crystal  space group  case  theory  remark  result
otherwise clean InN(10-10)  -  reaction Al(CH3)2* + H* → AlCH3* + CH4(g) (elimination from an adsorbed fragment; the group's CH3 leaves with the other site's H) at two bonded surface atoms (In-H and N-Al(CH3)2), 1.61 nm² cell  r2SCAN+rVV10  not checked against measurements; the surface rearranged as it relaxed  activation barrier from the start of the path 1.52 eV; backward barrier from the adsorbed products 1.46 eV
La adatom on the Si-terminated LaSi2(101) surface (ThSi2 structure)  -  top atoms rearranged into the most stable geometry found in the bulk-terminated surface cell  r2SCAN + transition-state theory with r2SCAN vibrations  this method missed its lab check on pure metals' adatoms; its lowest form is La on Si's site plus Si adatom; a lower path may exist; uses lower magnetic states in which it wasn't relaxed; this form of the face wouldn't be stable in equilibrium  log10 of the defect diffusion coefficient along [010] in cm²/s at 300 °C -10.6; log10 of the surface mass-transport diffusivity δD (cm³/s) at 100 °C along [010], stoichiometric crystal -38.3; log10 of the surface mass-transport diffusivity δD (cm³/s) at 300 °C along [010], stoichiometric crystal -28.5; log10 of the surface mass-transport diffusivity δD (cm³/s) at 400 °C along [010], stoichiometric crystal -25.8
CaF2  Fm-3m  Na on Ca's site next to Y on Ca's site, in its lowest form at each charge  DD-r2SCAN  not checked against measurements  V_rel (q = 0) 0.4 Å3; biaxial strain coefficient of the defect formation energy ((001) plane, tensile positive), lowest value over all orientations, charge state 0 -5 meV/%; max. slope of formation energy vs. (001) biaxial tensile strain across orientational variants of the defect, charge 0 -2 meV/%; strain derivative of the defect formation energy for uniaxial stress along [110] (tensile strain positive), charge state 0, minimum over defect orientations -4 meV/%; maximum ∂E_form/∂ε over orientations, uniaxial tension along [110] with lateral relaxation, charge state 0 1 meV/%
near-interfacial H_i defect in an a-ZrO2/a-Al2O3 stack  -  amorphous ZrO2 layer, 4.2 Å away from interface 2, bonded to 1 oxygen when the charge is +1 and to 2 zirconium when it is -2, Fermi level at the top of the valence band of amorphous ZrO2, with respect to H2 molecules  DFT-HSE06  one site in one model; the H stays a proton, with its electrons on the stack's own atoms; not checked against measurements  formation energy of the 0 charge state 1.60 eV
zirconium nitride  Fm-3m  stretched along [100] with all other stress components relaxed to a constant 8 GPa hydrostatic pressure, stress and strain in excess of their hydrostatic values  RPBE  not checked against measurements; in r2SCAN an instability sets in before the peak  ideal tensile strength (first maximum of the true stress) 31.6 GPa; ε_eng at peak tensile stress 12.5 %
otherwise H-covered Si(001)-2×1  -  reaction SiCl4(g) → SiCl3* + Cl* (dissociative adsorption) at neighbouring atoms of two dimers in one row (bare Si and bare Si), 2.36 nm² cell  transition-state theory on rev-vdW-DF2//r2SCAN+rVV10  r2SCAN+rVV10 missed its lab check on barriers  log10 r (r in s⁻¹ per free site), from the gas phase at 1 Torr and 400 °C 2.5; log10 r (r in s⁻¹ per free site), from the gas phase at 1 Torr and 600 °C 2.5; log10 r (r in s⁻¹ per free site), from the gas phase at 1 Torr and 800 °C 2.5; log10 r (r in s⁻¹ per free site), from the gas phase at 1 Torr and 1000 °C 2.6; log10 k (s⁻¹) for barrier crossing from the adsorbed state, 400 °C 10.7; log10 k (s⁻¹) for barrier crossing from the adsorbed state, 600 °C 11.1
amorphous 5:1:6 indium-gallium-zinc oxide  -  O atom (bonded to 2 In and 1 Zn at 1.92 to 2.15 Å), quenched structure 5, no defects  HSE06 on r2SCAN geometries  such values missed their lab check; a learned potential made the glass  ¹⁷O quadrupole coupling constant (C_Q) 5.19 MHz
wurtzite aluminum nitride  P63mc  complex of beryllium substituting for aluminum and lithium substituting for aluminum, charge -1, spin 1, about C1 symmetry, nucleus: Li with 4 N at 1.91 to 2.30 Å, part of the defect, 2.18 Å from the atom with the most spin  DD-PBE0 on HSE06 geometries  -  isotropic HFCC of ⁷Li -1.42 MHz; axial component b of the ⁷Li hyperfine tensor (A∥ = A_iso + 2b) -1.63 MHz; nuclear quadrupole coupling constant of lithium-7 0.37 MHz; net unpaired spin inside the atomic Voronoi polyhedron 0.073 electrons
NF3 on anatase TiO2(101) fluorinated to 5.2 nm⁻² terminal F plus 5.2 nm⁻² bridging F  -  coverage 0.86 × 10¹⁴ cm⁻², molecular state  ωB97M-V//r2SCAN+rVV10  not checked against measurements  adsorption energy (negative if bound) -0.21 eV
amorphous 4:1:1 indium-gallium-zinc oxide  -  O atom (bonded to 3 In; to 4 In without the defect; 2.35 Å from the defect) at an O vacancy (charge +2; the missing O was bonded to 4 In; nearest metals In at 2.0 Å, In at 2.6 Å, In at 2.6 Å, In at 2.7 Å and In at 3.6 Å)  DFT-r2SCAN  such values missed their lab check; a learned potential made the glass; includes a lasting rearrangement of the glass  ¹⁷O quadrupole coupling constant (C_Q) 2.75 MHz; η_Q 0.76
the reaction CH3OH* → CH3* + OH* on Ir(111) precovered with 2.9 PF3 per nm²  -  1.03 nm² cell  optB88-vdW//rev-vdW-DF2  the same calculation in rev-vdW-DF2 missed its lab check on clean surfaces' barriers  activation barrier relative to the adsorbed reactant 1.96 eV; reverse barrier referenced to the products adsorbed separately 1.98 eV; E_TS relative to the gas-phase reactant 1.14 eV; transition-state energy relative to that on the clean surface, both referenced to the gas phase -0.27 eV
fluorine-terminated rutile SnO2(110) at 9.3 F nm⁻²  -  reaction Sn* + 4 F* + pyridine(g) → Sn vacancy + SnF4(py)(g) (py = pyridine) at a top Sn atom (originally bonded to 5 O and 1 F), in-plane supercell area: 1.29 nm2  ωB97M-V//r2SCAN+rVV10  not checked against measurements; sensitive to the slab's thickness  overall reaction energy, normalized per atom removed 4.62 eV
c-boron nitride  -  complex of silicon substituting for boron and a boron vacancy defect, charge +1, spin 3/2, about Cs symmetry, nucleus: N with 2 B at 1.52 Å and 1 Si at 1.65 Å, 2.6 Å from the atom with the most spin  DFT-HSE06  -  ¹⁴N HFC principal value A_ii (lowest in magnitude) 13.6 MHz; intermediate-magnitude principal value of the ¹⁴N hyperfine tensor 13.9 MHz; principal ¹⁴N hyperfine coupling constant of largest magnitude 29.7 MHz; core-polarization correction to the ¹⁴N Fermi-contact hyperfine coupling -5.28 MHz
HZO  Pc  complex of an oxygen vacancy defect and interstitial hydrogen, 2Hf+2Zr-coordinated O site (mean 2.19 Å), net spin polarization 0 μB in the -1 charge state and 1 μB in the -2 charge state, -2 state taken in its metastable configuration  DFT-HSE06  from an extrapolated curve; such barriers missed their lab check, and real ones can be far lower  Marcus electron-capture barrier, q = -1 0.07 eV
gallium arsenide  F-43m  Ni_Ga at the Ga core of the vacancy-type Frank partial dislocation, b = 1/3⟨111⟩, line direction ⟨110⟩, stacking fault on (111), lowest-energy core structure found, one defect per 16.0 Å of dislocation line  HSE06 on r2SCAN geometries  the same calculation in r2SCAN missed its lab check in Si  dislocation binding energy for a Fermi level 0.1 eV above the valence band maximum, positive if attractive 1.14 eV; dislocation binding energy for a Fermi level 1.22 eV above the valence band maximum, positive if attractive 1.01 eV
protonolysis reaction BCl(OCH3)2(g) + CH3OH(g) → B(OCH3)3(g) + HCl(g)  -  -  CCSD(T)//ωB97X-D3(BJ)  -  ΔH of reaction at 298 K -46.0 kJ/mol
indium gallium oxide (amorphous, 1 In per 1 Ga)  -  Ga atom (neighbours O at 1.85, 1.86, 1.94 and 2.05 Å; H at 1.80 Å; nearest metal Ga at 2.91 Å; 1.6 Å from the defect) at an O vacancy holding one H (charge +1; as H on metal; the missing O was bonded to 1 In and 2 Ga; nearest metals Ga at 1.6 Å, In at 2.1 Å, Ga at 2.1 Å, In at 3.5 Å and Ga at 3.7 Å)  HSE06 on r2SCAN geometries  such values missed their lab check; a learned potential made the glass  ⁷¹Ga quadrupolar coupling constant C_Q -15.1 MHz; η_Q 0.72
entrance-channel complex of the gas-phase Mo(NH2)Cl3 + NH3 → Mo(NH2)2Cl2 + HCl protolysis  -  in the S = 1 spin state  ωB97X-D3(BJ)  -  r_H–Cl (bond formed during the reaction) 3.06 Å; Mayer bond order (MBO) of the H–Cl bond created during the reaction 0.00
aluminum  Fm-3m  interstitial N paired with W substituting for Al, 108-site supercell, pair separation 3.50 Å, 2 common host neighbors, N coordinated by 4 Al  RPBE on rescaled r2SCAN geometries  not checked against measurements; the interaction reaches far, so further shells and periodic images may matter; may not be converged with the k-mesh  E_b (positive if bound) -0.110 eV
vitreous Sc2O3  -  one triplet O2 molecule, at the minimum-energy site of one simulation cell, centre 2.09 Å from the closest atom of the guest-free glass, closest contact O···O = 2.22 Å  r2SCAN on r2SCAN+rVV10 geometries  not checked against measurements; a learned potential made the glass; the search can miss sites where the gas takes an electron or reacts; the gas is partly an ion, which semilocal DFT favours; some of the gas's spin passes to the glass  solution energy (relative to the free gas, negative if bound) 1.71 eV
interstitial O near the SiO2/Si(111) interface  -  a-SiO2, 2.9 Å from interface 1, bonding 1 O + 1 Si (charge 0) / 2 Si (charge -2)  DFT-HSE06  one site in one model  net spin magnetic moment in charge state 0 0.00 μB; shortest bond length of the O atom, to O, charge state 0 1.447 Å; intrinsic atomic orbital charge, O atom, q = 0 -0.48 e
AlP (space group F-43m) doped with 3.8×10²⁰ cm⁻³ C occupying 1.56% of the P sublattice  -  periodic neutral impurities, r2SCAN lattice of the undoped host, spin-orbit coupling neglected  LAK on r2SCAN geometries  not checked against measurements  E_V(doped) − E_V(undoped) with the host cores aligned 0.045 eV; spectral weight retained by the valence band edge 99 %; proportion of the VBM wavefunction residing on C 1.7 %; conduction-band shift ΔE_c relative to the undoped crystal, aligned at the host cores 0.034 eV; remaining spectral weight at the bottom of the conduction band 100 %; C contribution to the conduction band minimum 0.3 %
wurtzite gallium nitride  P63mc  complex of aluminum substituting for gallium and aluminum substituting for gallium, charge 0, atom: Al with 4 N at 1.89 to 1.90 Å, part of the defect  r2SCAN ΔSCF  such values missed their lab check, which had only other elements  Al 2p BE shift referenced to the aluminum-on-gallium defect with charge 0 0.03 eV; initial-state contribution to the Al 2p core-level shift relative to substitutional Al on the Ga site in charge state 0 0.03 eV; final-state screening term in ΔE_B(Al 2p) relative to Al_Ga(q = 0) 0.00 eV
low-density non-crystalline InGaZnO4 (mass density 5.24 g/cm³)  -  O atom (bonded to 2 In and 1 Zn; 2.77 Å from the defect) at an O vacancy with one H 2.4 Å away (charge -1; as H on metal; the missing O was bonded to 1 Ga and 2 Zn; the metals nearest to the vacant site are Zn at 1.5 Å, Ga at 1.6 Å, Zn at 1.6 Å, Zn at 3.5 Å and Ga at 3.6 Å)  DFT-r2SCAN  not checked against measurements; a learned potential made the glass; metals trap two of the electrons, and in HSE06 such forms are almost never as stable as charge +1; without the cell's charged background, about 0.2 eV higher per unit of positive charge; with the core hole its sign may differ  O 1s XPS binding energy shift (initial-state approximation) referenced to the mean of all O sites in the defect-free film -0.33 eV; defect-induced initial-state shift in the O 1s binding energy of the same atom -0.07 eV